First-principles data

α-cristobalite SiO2(101) surface with 4.9 Si-H groups per nm², reaction BuSH → SBu* + H* (by S-H scission, opening one of the surface's Si-O bonds; BuSH = butanethiol), lateral cell area 1.63 nm², under 10 Pa of gas
functional: transition-state theory on ωB97M-V//r2SCAN+rVV10
remark: r2SCAN+rVV10 missed its lab check on sticking probabilities; the product can fall back, so it assumes a further step that takes 1 s; with estimated vibrations
log10 of the net turnover frequency in s⁻¹ at 150 °C, neglecting competing reactions: -25.8
log10 of the net turnover frequency in s⁻¹ at 250 °C, neglecting competing reactions: -23.5
log10 of the net turnover frequency in s⁻¹ at 350 °C, neglecting competing reactions: -22.0
log10 of the net turnover frequency in s⁻¹ at 450 °C, neglecting competing reactions: -20.8

a-Si3N4 with an areal density of 4.3 per nm² for NH2 and 4.3 per nm² for NH, reaction [C11H19O2]* + Mo(CO)6 → [C11H19O2]Mo(CO)5* + CO at a full inhibitor layer of 2,2,6,6-tetramethyl-3,5-heptanedione (enol) (bound by Hthd + NH2* → C11H19O2* + NH3; 1.7 per nm²), less one molecule per cell,, lateral cell area 1.16 nm², under 10 Pa of gas
functional: transition-state theory on HSE06-D3(BJ)//r2SCAN+rVV10
remark: not checked against measurements; its edge-sharing tetrahedra may be unusually reactive; one patch of a glass that a learned potential made; the reference layer relaxed to a lower form; the slab has a lower form; with estimated vibrations
log10 of the net turnover frequency in s⁻¹ at 150 °C, neglecting competing reactions: -13.6
log10 of the net turnover frequency in s⁻¹ at 250 °C, neglecting competing reactions: -11.1
log10 of the net turnover frequency in s⁻¹ at 350 °C, neglecting competing reactions: -9.3

bare W(110) slab, reaction Hf(OtBu)4 → C16H35HfO4* + H* (by C-H scission; Hf(OtBu)4 = tetrakis(tert-butoxo)hafnium) at a full inhibitor layer of butanethiol (bound by BuSH → C4H9* + S* + ½ H2; 2.7 per nm²), less one molecule per cell,, lateral cell area 1.48 nm², under 10 Pa of gas
functional: transition-state theory on optB88-vdW//r2SCAN+rVV10
remark: not checked against measurements; assumes that the H is carried off; with estimated vibrations
log10 of the net turnover frequency in s⁻¹ at 150 °C, neglecting competing reactions: 2.1
log10 of the net turnover frequency in s⁻¹ at 250 °C, neglecting competing reactions: 0.7
log10 of the net turnover frequency in s⁻¹ at 350 °C, neglecting competing reactions: -0.6

bare Ru(0001) slab, reaction Hf(OtBu)4 → Hf(OtBu)3* + OtBu* (Hf(OtBu)4 = tetrakis(tert-butoxo)hafnium) at a full inhibitor layer of butanethiol (bound by BuSH → C4H9S* + ½ H2; 5.7 per nm²), less one molecule per cell,, lateral cell area 1.57 nm², under 10 Pa of gas
functional: transition-state theory on r2SCAN+rVV10
remark: not checked against measurements; from a constrained structure, not a true saddle; the final products' energy is unknown; the inhibitors move aside, over an unknown barrier; with estimated vibrations
log10 of the net turnover frequency in s⁻¹ at 150 °C, neglecting competing reactions: -76.2
log10 of the net turnover frequency in s⁻¹ at 250 °C, neglecting competing reactions: -62.7
log10 of the net turnover frequency in s⁻¹ at 350 °C, neglecting competing reactions: -53.4